polar orthorhombic (Pca21) ZrO2 with Zn on 3.12% of the cation sites and compensating vacancies on 1.56% of the O sites, (111) film at +2% biaxial strain, one quasi-random Zr31ZnO63 cell, uniform polarization reversal with the polar and spacer layers swapping roles by r2SCAN+rVV10 -> mean anion shift relative to the cation sublattice 0.487 Å, effective charge of an anion over its travel -1.96 e
ferroelectric Pca21-phase Hf<sub>0.5</sub>Zr<sub>0.5</sub>O<sub>2</sub> with uncompensated V_O (3.12% of O sites), biaxially strained (+2%) (111) film, single Hf<sub>16</sub>Zr<sub>16</sub>O<sub>62</sub> SQS, coherent polarization reversal, O-crossing path through Pbcm (cation planes traversed) by r2SCAN+rVV10 -> mean anion shift relative to the cation sublattice 0.745 Å, effective charge of an anion over its travel -2.04 e
wurtzite AlN with 6.25% Ca on the cation sublattice compensated by V_N on 2.08% of N sites, 0 GPa, one Al<sub>45</sub>Ca<sub>3</sub>N<sub>47</sub> quasirandom supercell, spatially uniform +P to −P switching through P6_3/mmc by r2SCAN+rVV10 -> mean anion shift relative to the cation sublattice 1.135 Å, effective charge of an anion over its travel -2.99 e
polar o-HfO<sub>2</sub> co-doped on the cation sublattice with Sr (3.12%) and Mo (3.12%), zero stress, one Hf<sub>30</sub>SrMoO<sub>64</sub> SQS supercell, coherent switching path through the t-phase by r2SCAN+rVV10 -> mean anion shift relative to the cation sublattice 0.567 Å, effective charge of an anion over its travel -1.95 e
polar orthorhombic (Pca21) HfO2 with Al on 6.25% of the cation sites and Ta on 6.25% of the cation sites, (001) film at 0% biaxial strain, one quasi-random Hf28Al2Ta2O64 cell, uniform polarization reversal with oxygen crossing the cation planes, through Pbcm by r2SCAN+rVV10 -> mean anion shift relative to the cation sublattice 0.744 Å, effective charge of an anion over its travel -2.03 e
Be and Ti co-doped wurtzite GaN (16.7% and 16.7% of cation sites, respectively), 0 GPa, one Ga<sub>32</sub>Be<sub>8</sub>Ti<sub>8</sub>N<sub>48</sub> quasirandom supercell, spatially uniform +P to −P switching through P6_3/mmc by r2SCAN+rVV10 -> mean anion shift relative to the cation sublattice 1.219 Å, effective charge of an anion over its travel -2.97 e
Zn and Ti co-doped wurtzite AlN (8.33% and 8.33% of cation sites, respectively), +1% biaxially strained (0001) film, disorder represented by a single Al<sub>40</sub>Zn<sub>4</sub>Ti<sub>4</sub>N<sub>48</sub> SQS, concerted polarization flip through the flat-layered hexagonal structure by r2SCAN+rVV10 -> mean anion shift relative to the cation sublattice 1.117 Å, effective charge of an anion over its travel -3.02 e
polar orthorhombic (Pca21) ZrO<sub>2</sub> with Ga on 6.25% of the cation sites and compensating vacancies on 1.56% of the O sites, biaxially strained (0%) (111) film, single Zr<sub>30</sub>Ga<sub>2</sub>O<sub>63</sub> SQS, coherent polarization reversal, O-crossing path through Pbcm (cation planes traversed) by r2SCAN+rVV10 -> mean anion shift relative to the cation sublattice 0.763 Å, effective charge of an anion over its travel -2.01 e
Sr and Zr co-doped wurtzite GaN (4.17% and 4.17% of cation sites, respectively), 0 GPa, one Ga<sub>44</sub>Sr<sub>2</sub>Zr<sub>2</sub>N<sub>48</sub> quasirandom supercell, spatially uniform +P to −P switching through P6_3/mmc by r2SCAN+rVV10 -> mean anion shift relative to the cation sublattice 1.267 Å, effective charge of an anion over its travel -2.98 e
Ca and Hf co-doped wurtzite GaN (8.33% and 8.33% of cation sites, respectively), -2% biaxially strained (0001) film, disorder represented by a single Ga<sub>40</sub>Ca<sub>4</sub>Hf<sub>4</sub>N<sub>48</sub> SQS, concerted polarization flip through the flat-layered hexagonal structure by r2SCAN+rVV10 -> mean anion shift relative to the cation sublattice 1.328 Å, effective charge of an anion over its travel -2.92 e
polar o-Hf<sub>0.5</sub>Zr<sub>0.5</sub>O<sub>2</sub> co-doped on the cation sublattice with Mg (6.25%) and W (6.25%), no applied stress, one quasirandom Hf<sub>14</sub>Zr<sub>14</sub>Mg<sub>2</sub>W<sub>2</sub>O<sub>64</sub> supercell, single-domain homogeneous reversal, Pbcm-mediated, O crossing from one side of the cation planes to the other by r2SCAN+rVV10 -> mean anion shift relative to the cation sublattice 0.710 Å, effective charge of an anion over its travel -2.01 e
polar orthorhombic (Pca21) ZrO2, (101) film at +2% biaxial strain, uniform polarization reversal through the tetragonal structure by r2SCAN+rVV10 -> mean anion shift relative to the cation sublattice 0.528 Å, effective charge of an anion over its travel -1.95 e
wurtzite Al0.67Sc0.33N with Ca on 2.08% of the cation sites and Ti on 2.08% of the cation sites, stress-free, one quasi-random Al30Sc16TiCaN48 cell, uniform polarization reversal through the layered hexagonal structure by r2SCAN+rVV10 -> mean anion shift relative to the cation sublattice 1.033 Å, effective charge of an anion over its travel -3.04 e
polar orthorhombic (Pca21) HfO<sub>2</sub> with Sc on 12.5% of the cation sites and compensating vacancies on 3.12% of the O sites, biaxially strained (0%) (001) film, single Hf<sub>28</sub>Sc<sub>4</sub>O<sub>62</sub> SQS, coherent polarization reversal, O-crossing path through Pbcm (cation planes traversed) by r2SCAN+rVV10 -> mean anion shift relative to the cation sublattice 0.740 Å, effective charge of an anion over its travel -2.03 e
Ca and Ti co-doped wurtzite AlN (8.33% and 8.33% of cation sites, respectively), -2% biaxially strained (0001) film, disorder represented by a single Al<sub>40</sub>Ca<sub>4</sub>Ti<sub>4</sub>N<sub>48</sub> SQS, concerted polarization flip through the flat-layered hexagonal structure by r2SCAN+rVV10 -> mean anion shift relative to the cation sublattice 1.240 Å, effective charge of an anion over its travel -2.95 e
Mg and Ti co-doped wurtzite Al<sub>0.67</sub>Sc<sub>0.33</sub>N (4.17% and 4.17% of cation sites, respectively), 0 GPa, one Al<sub>28</sub>Sc<sub>16</sub>Ti<sub>2</sub>Mg<sub>2</sub>N<sub>48</sub> quasirandom supercell, spatially uniform +P to −P switching through P6_3/mmc by r2SCAN+rVV10 -> mean anion shift relative to the cation sublattice 1.018 Å, effective charge of an anion over its travel -3.05 e